[GGA-PBEsol] hafnium tin titanium sulfide Hf2SnTiS8, two-dimensional structure: calculated band gap = 0.5 eV
[HSE06@PBE] Mg2AsCl [#156], biaxially strained by -2.4% in the (0001) plane: calculated band gap = 1.8 eV